Computed values

Within r2SCAN with HSE06 band edges, interstitial Y in Y3ScO6 (space group Cmc21) (remark: further charges may be stable) is found to have a (+3/+2) CTL above the VBM of 3.67 eV, a (+3/+2) CTL below the CBM of 1.72 eV and a (+2/+1) CTL below the CBM of 0.92 eV. Within r2SCAN with HSE06 band edges, a Ca_{Ba} center in double perovskite Ba2CaTeO6 (growth conditions most conducive to defect formation) is found to have a formation energy (EF = Eg/2) of 0.96 eV. Within r2SCAN+SOC, Ti4Nb3Sn (space group P4/mmm) is found to have an orbital magnetic moment of titanium with spins along c of -0.020 Bohr magnetons and a Ti orbital moment for magnetization along the a axis of -0.022 Bohr magnetons. Within r2SCAN+SOC, TiFeSi (space group P-62m) is found to have a MAE/V of -0.26 MJ/m³ and a magnetocrystalline anisotropy energy of -0.063 meV per magnetic atom.